AlGaN₂ (P3m1), +1.5% [11̄00] uniaxial strain, lateral dimensions fixed; DFT (PBEsol) (remark: without LO-TO splitting); highest phonon wavenumber at q = 0 (without LO–TO splitting): 689 cm-1
Cu₃TeS₃Cl (R3m), +1% biaxial (112̄0) strain at constant perpendicular cell length; DFT-LDA; calculated direct band gap: 0.735 eV
SnIn (P6₃/mmc); DFT (PBEsol) (remark: doubtful); mean carrier speed at the Fermi energy: 10.81 10⁵ m/s
BiI3 (P-3), +3.6% biaxial strain in the (0001) plane; PET-OMAD-S+D3(BJ) (machine-learned potential); energy relative to the unstrained structure: 7.758 meV atom⁻¹; direction-averaged in-plane stress σip (positive for tension): 0.766 GPa
LaScB2O6 (R-3), -1.5% uniaxial strain along [11-20]; r2SCAN meta-GGA (remark: doubtful); electron effective mass: 5.05 m_e
Sr₂H₂ClBr (P4mm), +1.6% [100] uniaxial strain; PW91; energy relative to the unstrained structure: 0.772 meV atom⁻¹; applied uniaxial stress (σ > 0 for tension): 0.778 GPa
TiMg₂SiO₆ (Cm); mBJ; calculated direct band gap: 4.600 eV
Mg₄GeSiO₈ (P3m1); GLLB-SC (remark: doubtful: the differences between the cells may be largely numerical noise or rounding); electron effective mass: 0.51 m_e
W₅Ta (Cmmm); EAM (force field); G_Hill: 139.4 GPa; modulus of elasticity (Hill average): 359.9 GPa
Al₂GaSb₃ (P3m1); r2SCAN meta-GGA; calculated direct band gap: 0.875 eV
Hg₂SSe (P4/mmm); SevenNet-0 (machine-learned potential); B0: 54 GPa
NbPbSr₂O₆ (P4/mmm); r2SCAN meta-GGA; volume: 14.7 A^3/atom